Calculations on the (11-20) surface of K2Sn2CTe (P3m1) (5.7 Å film) with optB86b-vdW yield an E_vac − E_F of 2.3 eV.